Simulation summary

Tl2FBr in No. 123 / SevenNet-0 (machine-learned potential) / G_VRH 6.47 GPa / Hill-averaged Young's modulus 17.56 GPa / elastic stiffness c11 28.59 GPa / elastic stiffness c12 21.51 GPa / elastic stiffness c13 9.78 GPa / elastic stiffness c33 44.31 GPa
ZrHf5N6 in No. 10 / PET-MAD-S 1.6 (machine-learned potential) / G_VRH 130.7 GPa / Hill-averaged Young's modulus 328.5 GPa / Poisson's ratio (Voigt–Reuss–Hill average) 0.257 / vL (polycrystal) 5.629 km/s / transverse elastic wave velocity in the polycrystal 3.219 km/s / Debye temperature from elastic constants 468.8 K